Simulation summary

Task: estimate the rev-vdW-DF2 result for an ordered monolayer of the thiol C10H5F17S (R-SH → RS* + H*, R = 1H,1H,2H,2H-perfluorodecyl, H* on a surface anion) on pristine (110) surface of rutile TiO2 (remark: not checked against measurements; sensitive to the slab's thickness; a small difference, which magnifies errors; at one density or more, protons moved, so the layer isn't quite the equation's product).
Answer: reaction energy per added molecule (on going from 2.61 to 3.49 per nm², negative if favourable) -1.6 eV

Q: What does DFT-r2SCAN give for brittle cleavage along a (100) sheet of S solutes occupying Cu lattice sites in Cu [Fm-3m] (Γ_S = 3.92 nm⁻² (1 per 4 primitive 2D cells), cell charge q = 0, cleaved between atomic planes spaced by 1.79 Å)?
A: The rigid separation energy (at a rigid opening of 2.2 Å) is 2.373 J/m² and the rigid separation energy (rigidly separated, far apart) is 2.654 J/m².

Task: estimate the r2SCAN + one-dimensional multiphonon theory with HSE06 coupling result for the C_Si-N_Si associate in Si (net magnetization 1 μB (q = 0), 0 μB (q = -1)) (remark: from an extrapolated curve; other routes probably dominate; such values missed their lab check badly, and real capture can be far faster).
Answer: direct multiphonon capture cross-section at 300 K (hole capture at charge -1) 1.7e-15 cm²

Task: estimate the r2SCAN molecular dynamics result for the recoil ejection of MoBr2 from the surface of Br-modified Mo(110) (7.2 Br nm⁻² added to the bare surface) (kick along the outward normal to the group MoBr2 as a whole with ligands that it shared with its neighbours, which has 10 Mo-Mo and 4 Br-Mo bonds to the surface and whose Mo lies 2.08 Å below the highest atom, 0.84 nm² cell at 0 K) (remark: this method missed its lab check on differences between elements' cohesive energies; the threshold for a recoil of one of its atoms alone could be quite different).
Answer: threshold recoil energy 9.39 eV and ratio of the threshold recoil energy to the frozen-atom removal energy 0.99

Task: estimate the DFT-r2SCAN result for a Zn atom (bonded to 4 O; 3.13 Å from the defect) at an O vacancy holding one H (charge +1; as H on metal; the missing O was bonded to 1 In, 1 Ga and 1 Zn; nearest metals Ga at 2.1 Å, Zn at 2.1 Å, In at 2.7 Å, Ga at 2.7 Å and Zn at 3.1 Å) in a-InGaZnO (In:Ga:Zn = 1:4:1) (remark: not checked against measurements; a learned potential made the glass; without the cell's charged background, about 0.2 eV higher per unit of positive charge; with the core hole its sign may differ).
Answer: initial-state Zn 1s binding-energy shift (relative to its element's mean in the defect-free film) -0.34 eV and initial-state Zn 1s binding-energy shift (relative to the same atom without the defect) -0.39 eV

Q: What does PBEsol on HSE06 geometries give for the Hf_Al-V_Al associate in θ-Al2O3 (charge +1, spin 3/2, on the Al site with 4 O at a mean 1.77 Å and the Al site with 4 O at a mean 1.77 Å, about Cs symmetry, nucleus: Al with 4 O at 1.74 to 1.80 Å, 1.8 Å from the atom with the most spin, mean of 2 alike) (remark: the ground state is unsure; the isotropic part lacks core polarization)?
A: The isotropic ²⁷Al hyperfine coupling a is -7.83 MHz and the axial ²⁷Al hyperfine coupling b (A∥ = a + 2b) is 0.37 MHz.

Q: What does r2SCAN+rVV10 give for a C atom (bonded to 3 H and C; C-C 1.53 Å; one of 3 alike) of intact adsorbed W(NtBu)2(NMe2)2 on clean β-Si3N4(0001) surface (surface coverage 0.67 nm⁻²) (remark: the surface is metastable, as it has a lower form; partly dissociated, with a bond stretched by over 18%)?
A: The shortest bond length C-H is 1.08 Å, the longest bond length C-H is 1.09 Å and the height above the adsorbate-free surface's top heavy atom is 3.0 Å.

Task: estimate the transition-state theory on r2SCAN+rVV10 result for the reaction Si-O + NH3 → Si-NH2 + H-O of one molecule with one Si-O bond in ZrSiO4 in non-crystalline form (for cleavage of an individual 1.67 Å Si–O bond chosen for a low-lying transition state, target Si bearing 4 O, departing O shared by 1 Si and 2 Zr at 98° and 105° to that bond) (remark: not checked against measurements; a learned potential made the glass; other bonds change too; includes the molecule's move from another atom, where it may react more easily; a higher saddle may lie on the way; no tunnelling or back reaction).
Answer: log10 of the prefactor in s⁻¹ (including the zero-point term, 25 °C) 15.4, log10 of the prefactor in s⁻¹ (including the zero-point term, 400 °C) 14.1 and log10 of the prefactor in s⁻¹ (including the zero-point term, 900 °C) 13.7

Task: estimate the rev-vdW-DF2 result for SiCl3N(C(CH3)(NCH3))(CH3) adsorbate on the Ni/Si-terminated NiSi (010) facet (Miller indices for b < a < c) (remark: a lower, chelated state may have been missed).
Answer: shortest bond from adsorbate N to surface Si 1.76 Å, shortest bond from adsorbate C to surface Si 2.02 Å, shortest bond from adsorbate Cl to surface Ni 2.58 Å, longest C-N bond length within the adsorbate 1.53 Å, C-C bond length within the adsorbate 1.53 Å and N-Si bond length within the adsorbate 1.71 Å

Q: What does HISS give for O vacancy with added N near the amorphous HfO2/amorphous InGaZn4O7 interface (at a depth of 0.2 Å in amorphous HfO2 from interface 1) (remark: one site in one model; shallow levels aren't counted; the passivant doesn't stay bonded at the defect; a nearby site is lower; a lower state of another sort isn't counted; includes a wider rearrangement of the stack; a more oxidized form may be more stable)?
A: The stable charge with the Fermi level at the VBM of amorphous InGaZn4O7 is 5 e.

Task: estimate the ωB97M-V/SMD//B3LYP-D4 result for the second transition state in the aqueous cleavage of the Si-Si bond of SiF3-SiH2CH3 (a cluster model of carbon-doped silicon) by HF (3 further explicit waters, etchant at 1 mol/L, associative path; at this point: Si-Si breaks and 2 H transfers).
Answer: Si-Si Wiberg bond order (bond to the leaving group) 0.46, intrinsic atomic orbital charge on the central Si 1.83 e and intrinsic atomic orbital charge on the leaving Si 0.69 e

Task: estimate the TASK on r2SCAN geometries result for AlAs (F-43m) with Si on 6.25% of the Al sites (1.4×10²¹ cm⁻³) (periodic array of neutral dopants, at the undoped r2SCAN lattice, no spin-orbit coupling) (remark: the same calculation in HSE06 missed its lab check; the Fermi level is uncertain).
Answer: Fermi level above the valence band edge 2.776 eV